Calculated properties

When intermetallic Dy6Co2Al (space group Immm) is calculated with DFT (r2SCAN), the states at the Fermi level per eV per atom of its element (Dy 5d) is 0.59, the states at the Fermi level per eV per atom of its element (Co 3d) is 0.44 and the states at the Fermi level per eV per atom of its element (Al 3p) is 0.31.
When Cu2Mn3SnP6O24 (space group P1) is calculated with r²SCAN+U, the formation energy is -2.1 eV per atom.